Computed values

Within HSE06+SOC, GaP0.1875Sb0.8125/In0.25Al0.75P on In0.27Ga0.73As(110) is found to have a conduction band offset Ec(In₀.₂₅Al₀.₇₅P) − Ec(GaP₀.₁₈₇₅Sb₀.₈₁₂₅) of -0.0602 eV, a valence band offset Ev(GaP₀.₁₈₇₅Sb₀.₈₁₂₅) − Ev(In₀.₂₅Al₀.₇₅P) of 1.50 eV, a calculated band gap Eg of GaP₀.₁₈₇₅Sb₀.₈₁₂₅ of 0.533 eV and a calculated band gap Eg of In₀.₂₅Al₀.₇₅P of 1.97 eV.
Within HSE06+SOC, the AlN/Al₀.₈₇₅In₀.₁₂₅N heterojunction, (0001) orientation, at the in-plane lattice constant of In₀.₀₃Ga₀.₉₇N is found to have a conduction band offset Ec(In₀.₁₂₅Al₀.₈₇₅N) − Ec(AlN) of -0.759 eV, a calculated band gap Eg of AlN of 5.01 eV and a calculated band gap Eg of Al0.875In0.125N of 4.30 eV.
the Cd₀.₃₁₂₅Hg₀.₆₈₇₅Te/Hg₀.₃₇₅Cd₀.₆₂₅S₀.₂₅Te₀.₇₅ heterojunction, (001) orientation, at the in-plane lattice constant of CdTe was studied in HSE06+SOC, where its conduction band offset Ec(Hg₀.₃₇₅Cd₀.₆₂₅S₀.₂₅Te₀.₇₅) − Ec(Hg₀.₆₈₇₅Cd₀.₃₁₂₅Te) equals 0.209 eV, its valence band offset Ev(Hg₀.₆₈₇₅Cd₀.₃₁₂₅Te) − Ev(Hg₀.₃₇₅Cd₀.₆₂₅S₀.₂₅Te₀.₇₅) equals 0.180 eV, its calculated band gap Eg of Cd0.3125Hg0.6875Te equals 0.105 eV and its calculated band gap Eg of Hg₀.₃₇₅Cd₀.₆₂₅S₀.₂₅Te₀.₇₅ equals 0.495 eV.
Within HSE06+SOC, the Al₀.₀₆₂₅Ga₀.₉₃₇₅As₀.₅Sb₀.₅/In₀.₄₃₇₅Al₀.₁₈₇₅Ga₀.₃₇₅As₀.₇₅Sb₀.₂₅ heterojunction, (001) orientation, at the in-plane lattice constant of InP is found to have a conduction band offset Ec(In₀.₄₃₇₅Al₀.₁₈₇₅Ga₀.₃₇₅As₀.₇₅Sb₀.₂₅) − Ec(Al₀.₀₆₂₅Ga₀.₉₃₇₅As₀.₅Sb₀.₅) of -0.296 eV, a valence band offset Ev(Al₀.₀₆₂₅Ga₀.₉₃₇₅As₀.₅Sb₀.₅) − Ev(In₀.₄₃₇₅Al₀.₁₈₇₅Ga₀.₃₇₅As₀.₇₅Sb₀.₂₅) of 0.135 eV, a calculated band gap Eg of Al₀.₀₆₂₅Ga₀.₉₃₇₅As₀.₅Sb₀.₅ of 0.824 eV and a calculated band gap Eg of In₀.₄₃₇₅Al₀.₁₈₇₅Ga₀.₃₇₅As₀.₇₅Sb₀.₂₅ of 0.663 eV.
Within HSE06+SOC, the Cd₀.₅₆₂₅Zn₀.₄₃₇₅Se/Zn₀.₁₈₇₅Mg₀.₈₁₂₅Se₀.₇₅Te₀.₂₅ heterojunction, (001) orientation, at the in-plane lattice constant of InP is found to have a conduction band offset Ec(Zn₀.₁₈₇₅Mg₀.₈₁₂₅Se₀.₇₅Te₀.₂₅) − Ec(Zn₀.₄₃₇₅Cd₀.₅₆₂₅Se) of 0.944 eV, a valence band offset Ev(Zn₀.₄₃₇₅Cd₀.₅₆₂₅Se) − Ev(Zn₀.₁₈₇₅Mg₀.₈₁₂₅Se₀.₇₅Te₀.₂₅) of 0.0671 eV, a calculated band gap Eg of Cd0.5625Zn0.4375Se of 1.68 eV and a calculated band gap Eg of Zn₀.₁₈₇₅Mg₀.₈₁₂₅Se₀.₇₅Te₀.₂₅ of 2.70 eV.
the Ge0.375Si0.625/Ge0.8125Si0.1875 heterojunction, (001) orientation, at the in-plane lattice constant of Ge0.375Si0.625 was studied in HSE06+SOC, where its conduction band offset Ec(Si₀.₁₈₇₅Ge₀.₈₁₂₅) − Ec(Si₀.₆₂₅Ge₀.₃₇₅) equals 0.220 eV, its valence band offset Ev(Si₀.₆₂₅Ge₀.₃₇₅) − Ev(Si₀.₁₈₇₅Ge₀.₈₁₂₅) equals -0.457 eV, its calculated band gap Eg of Ge0.375Si0.625 equals 0.990 eV and its calculated band gap Eg of Ge0.8125Si0.1875 equals 0.753 eV.
Al0.375Ga0.625N/In0.25Ga0.75N on Al0.0625Ga0.9375N(10−10) was studied in HSE06+SOC, where its conduction band offset Ec(In₀.₂₅Ga₀.₇₅N) − Ec(Al₀.₃₇₅Ga₀.₆₂₅N) equals -0.963 eV, its calculated band gap Eg of Al₀.₃₇₅Ga₀.₆₂₅N equals 3.86 eV and its calculated band gap Eg of In₀.₂₅Ga₀.₇₅N equals 2.44 eV.
Within HSE06+SOC, the Al₀.₉₃₇₅Ga₀.₀₆₂₅P₀.₇₅Sb₀.₂₅/AlP heterojunction, (110) orientation, at the in-plane lattice constant of Al₀.₉₃₇₅Ga₀.₀₆₂₅P₀.₇₅Sb₀.₂₅ is found to have a conduction band offset Ec(AlP) − Ec(Al₀.₉₃₇₅Ga₀.₀₆₂₅P₀.₇₅Sb₀.₂₅) of -0.0829 eV, a valence band offset Ev(Al₀.₉₃₇₅Ga₀.₀₆₂₅P₀.₇₅Sb₀.₂₅) − Ev(AlP) of 0.606 eV, a calculated band gap Eg of Al₀.₉₃₇₅Ga₀.₀₆₂₅P₀.₇₅Sb₀.₂₅ of 1.53 eV and a calculated band gap Eg of AlP of 2.06 eV.
the Ga₀.₀₆₂₅In₀.₉₃₇₅As/InP₀.₅As₀.₅ heterojunction, (001) orientation, at the in-plane lattice constant of In₀.₈₇₅Al₀.₁₂₅As was studied in HSE06+SOC, where its conduction band offset Ec(InAs₀.₅P₀.₅) − Ec(In₀.₉₃₇₅Ga₀.₀₆₂₅As) equals 0.235 eV, its valence band offset Ev(In₀.₉₃₇₅Ga₀.₀₆₂₅As) − Ev(InAs₀.₅P₀.₅) equals 0.186 eV, its calculated band gap Eg of Ga0.0625In0.9375As equals 0.322 eV and its calculated band gap Eg of InP0.5As0.5 equals 0.743 eV.
In0.3125Ga0.6875As/GaAs on GaAs(001) was studied in HSE06+SOC, where its conduction band offset Ec(GaAs) − Ec(In₀.₃₁₂₅Ga₀.₆₈₇₅As) equals 0.288 eV, its valence band offset Ev(In₀.₃₁₂₅Ga₀.₆₈₇₅As) − Ev(GaAs) equals 0.138 eV, its calculated band gap Eg of In₀.₃₁₂₅Ga₀.₆₈₇₅As equals 0.878 eV and its calculated band gap Eg of GaAs equals 1.30 eV.
the In₀.₁₂₅Ga₀.₈₇₅As₀.₁₂₅Sb₀.₈₇₅/AlSb₀.₆₂₅As₀.₃₇₅ heterojunction, (001) orientation, at the in-plane lattice constant of GaSb was studied in HSE06+SOC, where its conduction band offset Ec(AlAs₀.₃₇₅Sb₀.₆₂₅) − Ec(In₀.₁₂₅Ga₀.₈₇₅As₀.₁₂₅Sb₀.₈₇₅) equals 0.394 eV, its valence band offset Ev(In₀.₁₂₅Ga₀.₈₇₅As₀.₁₂₅Sb₀.₈₇₅) − Ev(AlAs₀.₃₇₅Sb₀.₆₂₅) equals 0.529 eV, its calculated band gap Eg of In₀.₁₂₅Ga₀.₈₇₅As₀.₁₂₅Sb₀.₈₇₅ equals 0.404 eV and its calculated band gap Eg of AlSb0.625As0.375 equals 1.33 eV.
Within a dielectric-dependent hybrid+SOC, the SrSnO₃/Pb₀.₅Sr₀.₅ZrO₃ heterojunction, (001) orientation, at the in-plane lattice constant of LaInO₃ (remark: this method failed a lab check: barrier for electrons) is found to have a conduction band offset Ec(Sr₀.₅Pb₀.₅ZrO₃) − Ec(SrSnO₃) of 1.77 eV.
Within HSE06+SOC, the Ga₀.₈₇₅Al₀.₁₂₅As/In₀.₄₃₇₅Al₀.₃₁₂₅Ga₀.₂₅P heterojunction, (001) orientation, at the in-plane lattice constant of GaAs is found to have a conduction band offset Ec(In₀.₄₃₇₅Al₀.₃₁₂₅Ga₀.₂₅P) − Ec(Al₀.₁₂₅Ga₀.₈₇₅As) of 0.119 eV, a valence band offset Ev(Al₀.₁₂₅Ga₀.₈₇₅As) − Ev(In₀.₄₃₇₅Al₀.₃₁₂₅Ga₀.₂₅P) of 0.589 eV, a calculated band gap Eg of Ga0.875Al0.125As of 1.44 eV and a calculated band gap Eg of In₀.₄₃₇₅Al₀.₃₁₂₅Ga₀.₂₅P of 2.15 eV.
the In₀.₄₃₇₅Ga₀.₅₆₂₅As₀.₄₃₇₅Sb₀.₅₆₂₅/In₀.₁₂₅Al₀.₇₅Ga₀.₁₂₅As₀.₁₈₇₅Sb₀.₈₁₂₅ heterojunction, (001) orientation, at the in-plane lattice constant of InAs was studied in HSE06+SOC, where its conduction band offset Ec(In₀.₁₂₅Al₀.₇₅Ga₀.₁₂₅As₀.₁₈₇₅Sb₀.₈₁₂₅) − Ec(In₀.₄₃₇₅Ga₀.₅₆₂₅As₀.₄₃₇₅Sb₀.₅₆₂₅) equals 0.932 eV, its valence band offset Ev(In₀.₄₃₇₅Ga₀.₅₆₂₅As₀.₄₃₇₅Sb₀.₅₆₂₅) − Ev(In₀.₁₂₅Al₀.₇₅Ga₀.₁₂₅As₀.₁₈₇₅Sb₀.₈₁₂₅) equals 0.189 eV, its calculated band gap Eg of In₀.₄₃₇₅Ga₀.₅₆₂₅As₀.₄₃₇₅Sb₀.₅₆₂₅ equals 0.307 eV and its calculated band gap Eg of In₀.₁₂₅Al₀.₇₅Ga₀.₁₂₅As₀.₁₈₇₅Sb₀.₈₁₂₅ equals 1.43 eV.
the In₀.₂₅Ga₀.₇₅As₀.₇₅Sb₀.₂₅/GaSb₀.₇₅As₀.₂₅ heterojunction, (001) orientation, at the in-plane lattice constant of InP was studied in HSE06+SOC, where its conduction band offset Ec(GaAs₀.₂₅Sb₀.₇₅) − Ec(In₀.₂₅Ga₀.₇₅As₀.₇₅Sb₀.₂₅) equals 0.445 eV, its valence band offset Ev(In₀.₂₅Ga₀.₇₅As₀.₇₅Sb₀.₂₅) − Ev(GaAs₀.₂₅Sb₀.₇₅) equals -0.345 eV, its calculated band gap Eg of In₀.₂₅Ga₀.₇₅As₀.₇₅Sb₀.₂₅ equals 0.534 eV and its calculated band gap Eg of GaSb0.75As0.25 equals 0.634 eV.
Within HSE06+SOC, the Ga₀.₃₇₅Al₀.₆₂₅N/AlN heterojunction, (0001) orientation, at the in-plane lattice constant of AlN is found to have a conduction band offset Ec(AlN) − Ec(Al₀.₆₂₅Ga₀.₃₇₅N) of 0.644 eV, a calculated band gap Eg of Ga0.375Al0.625N of 4.69 eV and a calculated band gap Eg of AlN of 5.64 eV.